Calculated properties

gas-phase dissociative electron attachment e⁻ + GaMe2(nPr) → GaMe2⁻ + nPr | ωB97M-V//ωB97X-D3(BJ) (remark: not checked against measurements) | thermochemical threshold energy at 0 K: 2.07 eV
non-polar orthorhombic (Pbcn) HfO2 with Si on 6.25% of the cation sites, with the dopants filling adjacent cation planes in turn, normal to the polar phase's b axis, stress-free, Hf30Si2O64 cell | LDA (remark: not checked against measurements) | shortest edge of the pseudocubic cell: 4.852 Å | middle edge of the pseudocubic cell: 5.087 Å | longest edge of the pseudocubic cell: 5.568 Å
hexagonal tungsten carbide, r2SCAN structure | r2SCAN + Boltzmann transport with a constant mean free path (remark: not checked against measurements) | transverse orbital magnetoresistance Δρ/ρ (averaged over three axes, with field times mean free path at 100 T nm): 0.54 % | transverse orbital magnetoresistance Δρ/ρ (averaged over three axes, with field times mean free path at 1000 T nm): 39 % | longitudinal orbital magnetoresistance Δρ/ρ (averaged over three axes, with field times mean free path at 100 T nm): 0.025 % | longitudinal orbital magnetoresistance Δρ/ρ (averaged over three axes, with field times mean free path at 1000 T nm): 0.83 %
elementary step CH3OH* + * → CH2OH* + H* on Mo5Si3(110) with Si termination | RPBE//rev-vdW-DF2 (remark: not checked against measurements) | reaction energy (each species adsorbed separately): -0.06 eV
hydroxylated monoclinic HfO2(-111) with 2.3 terminal OH, 2.3 bridging OH and 2.3 H2O per nm², etch step *Hf + *OH + HF(g) + H2O(g) → *Hf-F + H2O(g) + H2O(g) (HF turning OH into H2O, with H2O as the proton's relay), 1.31 nm² cell | HSE06-D3(BJ)//r2SCAN+rVV10 (remark: not checked against measurements; a better way to the gas may need less; no saddle was found; the barrier from the intact adsorbed state is unknown) | overall barrier (largest rise from any state to a later one, desorption included): 1.82 eV
arsenic-doped 4H-SiC (P6_3mc) with [As_Si] = 7.6×10²⁰ cm⁻³ (1.56% of that sublattice), periodic array of neutral dopants, site beside 4 C (quasi-cubic), at the undoped r2SCAN lattice, site symmetry 3m, no spin-orbit coupling | TASK on r2SCAN geometries (remark: not checked against measurements; another form is close in energy, and other methods may prefer it) | Fermi level above the conduction band edge (undoped host with as many electrons in rigid bands): 0.336 eV | density of states at the Fermi level (undoped host with as many electrons in rigid bands): 5.2e+21 per eV per cm³
Hf(HN(CH3)2)(N(CH3)2)2CpN adsorbed on Hf/N-terminated HfN(100) | RPBE//rev-vdW-DF2 (remark: the same calculation in rev-vdW-DF2 missed its lab check; the program warned about an electronic state) | formation energy (against Hf(s), CH4(g), NH3(g) and H2(g)): 10.90 eV
gas-phase dissociative electron attachment e⁻ + Si(NHMe) → Si + NHMe⁻ | PBE0-D3(BJ)//ωB97X-D3(BJ) (remark: not checked against measurements) | thermochemical threshold energy at 0 K: 3.83 eV
MeSH adsorbed on bare RuO2(110), coverage 0.85 per nm², intact | r2SCAN+rVV10 (remark: the slab's magnetism is unchecked; the slab's magnetism is probably much exaggerated; at best metastable, as a reacted form is lower in r2SCAN+rVV10) | deformation energy of the surface: 0.12 eV | deformation energy of the adsorbate: 0.03 eV | interaction energy of the deformed adsorbate and surface: -1.95 eV | nonlocal dispersion term of the adsorption energy: -0.33 eV | zero-point energy change on adsorption: 0.06 eV | highest harmonic wavenumber of the adsorbate: 3142 cm-1
C2 on the (10-15) surface of ruthenium precovered with 14.8 oxygen atoms per nm², 1.35 nm² cell | rev-vdW-DF2 (remark: the layer rearranges into a higher form than its reference, and a lower one may exist; the search may have missed a lower arrangement of the layer) | shortest bond from adsorbate C to surface Ru: 1.94 Å | C-C bond length within the adsorbate: 1.35 Å
ruthenocene (RuCp2) on the adsorbate-free Mo(110) surface, coverage 0.89 per nm², intact | rev-vdW-DF2 (remark: partly dissociated, with a bond stretched by over 18%) | shortest bond from adsorbate Ru to surface Mo: 2.44 Å
wurtzite ZnO with Mg on 16.7% of the cation sites, (0001) film at -1% biaxial strain, one quasi-random Zn40Mg8O48 cell, single domain | LDA (remark: not checked against measurements) | elastic constant C11: 219 GPa | elastic constant C12: 138 GPa | elastic constant C13: 123 GPa | elastic constant C33: 246 GPa | elastic constant C44: 37 GPa
reaction Ti(CH3CH(CH3)O)4(NH2)* + H* → Ti(CH3CH(CH3)O)3(NH2)* + CH3CH(CH3)OH* on N/Ti-terminated TiN(100) | harmonic transition-state theory on optB88-vdW//rev-vdW-DF2 (remark: the same calculation in rev-vdW-DF2 missed its lab check on barriers; the saddle is only one stage's, and another may be higher; the barrier may be too low, as DFT didn't follow the whole path; DFT didn't follow the whole path) | log10 of the forward rate constant in s⁻¹ (200 °C, per site at unit coverages): -4.0 | log10 of the forward rate constant in s⁻¹ (300 °C, per site at unit coverages): -0.8 | log10 of the forward rate constant in s⁻¹ (400 °C, per site at unit coverages): 1.4 | log10 of the backward rate constant in s⁻¹ (300 °C, per site at unit coverages): 3.4
wurtzite AlN with Mg on 16.7% of the cation sites and Ta on 8.33% of the cation sites, (0001) film at +1% biaxial strain, one quasi-random Al36Mg8Ta4N48 cell | r2SCAN+rVV10 | density: 3.983 g/cm³ | effective polar phonon frequency (perpendicular to c): 619 cm-1 | effective polar phonon frequency (along c): 553 cm-1
BH* → B* + H* on Ni(111) | r2SCAN+rVV10//rev-vdW-DF2 (remark: the same calculation in rev-vdW-DF2 missed its lab check) | activation barrier from the adsorbed reactant: 0.74 eV
low-density a-InGaZnO4 model with ρ = 5.53 g·cm⁻³, O atom (neighbours Ga at 1.88 Å (which has 4 O), Zn at 2.00 Å (4 O), Zn at 2.13 Å (4 O), In at 2.26 Å (4 O); 3.31 Å from the defect) at an O vacancy (charge +1; the missing O was bonded to 2 In and 1 Ga; nearest metals In at 1.9 Å, In at 2.2 Å, Ga at 2.9 Å, Ga at 3.2 Å and Zn at 3.2 Å) | LAK on r2SCAN geometries (remark: not checked against measurements; a learned potential made the glass; this form is never the stable one in HSE06) | isotropic ¹⁷O hyperfine coupling: -49.8 MHz | principal ¹⁷O hyperfine value (smallest in size): -38.4 MHz | principal ¹⁷O hyperfine value (middle in size): -38.6 MHz | principal ¹⁷O hyperfine value (largest in size): -72.3 MHz
bare, unpassivated (001) surface of the C54 polymorph of TiSi2, Br atom (bonded to Ti of the surface) of reacted HBr (split into Br (on Ti) and H (on Si and Ti)), coverage 0.64 per nm² | RPBE ΔSCF on r2SCAN+rVV10 geometries (remark: not checked against measurements; the thin slab distorts; the surface is metastable, as it has a lower form; other products may be lower) | core-level Br 3d5/2 binding-energy shift (relative to Br bonded to H in gaseous HBr, after adding the adsorbate-free surface's work function): -5.14 eV
double Se vacancy on adjacent sites of one atomic plane in an isolated puckered SnSe monolayer | HSE06 (remark: one charge is never the lowest in HSE06 (negative U); such values missed their lab check) | transition level above valence band (0/-1): 1.21 eV | transition level below conduction band (0/-1): 0.39 eV | transition level relative to the vacuum level (0/-1): -3.56 eV
hydrogenated a-SiC containing 42 atom % H (Si40C44H60 supercell), reaction Si-CH3 + H2O → Si-OH + CH4 of one molecule with one Si-CH3 bond, at one 1.89 Å bond picked as typical, with the attacked Si bonded to 4 C, and the leaving C to 3 H and 1 Si at angles of 104°, 109° and 122° to the bond, in the product | r2SCAN+rVV10 (remark: the glass is a bond-switching model) | Bader charge of the attacked Si: 2.92 e | Bader charge of the molecule's O: -1.45 e
O + Nb system (two neutral atoms in free space), lowest electronic state found, head-on collision, by centre-of-mass energy | scalar-relativistic PBE0 (remark: not checked against measurements) | distance of closest approach (at 1 eV): 1.269 Å | distance of closest approach (at 3 eV): 1.237 Å | distance of closest approach (at 10 eV): 1.153 Å | distance of closest approach (at 30 eV): 1.018 Å | distance of closest approach (at 100 eV): 0.828 Å | distance of closest approach (at 300 eV): 0.643 Å
corundum (aluminum oxide), Pd incorporated on the Al sublattice (PdAl), net spin 1 μB at charge -2 and 0 μB at charge -3 | r2SCAN (remark: such energies were too low in their lab check) | vertical photoionization energy (electron release from charge -3): 2.90 eV | vertical emission energy if radiative (hole capture at charge -3): 4.25 eV
Si(100)-(2×1) with every dimer capped by one OH and one H, the OH groups aligned on one side of the row, surface Si atom (bonded to H and 2 Si, and to C of the adsorbate; 1.4 Å below the adsorbate-free surface's top heavy atom) beside reacted CO (inserted into a surface Si-Si bond), coverage 0.85 per nm² | r2SCAN+rVV10 (remark: other products may be lower) | bond length Si-H: 1.49 Å | bond length Si-Si: 2.35 Å | bond length Si-C (to the adsorbate): 1.94 Å
adsorbate-free W(110) surface, ordered monolayer of the phosphonic acid C11H25O4P (R-PO(OH)2 → RPO3H* + ½ H2, R = 11-hydroxyundecyl), 3.54 molecules per nm², 1 per cell | rev-vdW-DF2 (remark: this kind of calculation missed its lab check; such changes were mostly too negative) | change in work function on coating: -1.93 eV
NiSi2 (nickel disilicide) in Fm-3m | r2SCAN (remark: not checked against measurements) | bulk ballistic conductance per area at 300 K (along [1-21]): 0.572 ×10¹⁵ S/m²